Simulation summary

chlorine-covered (111) surface of silicon, reaction AsH3(g) + Cl* → AsH2* + HCl(g) (exchange with a surface group; the two bonds swap partners) at a surface Si atom, lateral cell size 1.15 nm² by transition-state theory on HSE06-D3(BJ)//r2SCAN+rVV10 with a ωB97M-V cluster correction (remark: not checked against measurements) => log10 of the barrier-crossing rate in s⁻¹ per vacant site from the gas phase at 400 °C and 1 Torr -16.7, log10 of the barrier-crossing rate in s⁻¹ per vacant site from the gas phase at 600 °C and 1 Torr -12.4, log10 of the barrier-crossing rate in s⁻¹ per vacant site from the gas phase at 800 °C and 1 Torr -9.6, log10 of the barrier-crossing rate in s⁻¹ per vacant site from the gas phase at 1000 °C and 1 Torr -7.7
low-cristobalite SiO2(101) with 4.9 single silanol groups per square nanometre, reaction O-Hf(NEtMe)3* + H2 → O-HfH(NEtMe)2* + HNEtMe (co-reactant's ligand exchange; following O-H* + Hf(NEtMe)4 → O-Hf(NEtMe)3* + HNEtMe; the grafted Hf is bonded to one O and one OH of the surface), lateral cell area of 1.63 nm² by transition-state theory on r2SCAN+rVV10 (remark: this method missed its lab check on barriers; a lower path may exist; the products lie above the transition state) => log10 r (r in s⁻¹ per free site), from the gas phase at 1 Torr and 100 °C -10.0, log10 r (r in s⁻¹ per free site), from the gas phase at 1 Torr and 200 °C -7.1, log10 r (r in s⁻¹ per free site), from the gas phase at 1 Torr and 300 °C -5.3, log10 r (r in s⁻¹ per free site), from the gas phase at 1 Torr and 400 °C -4.0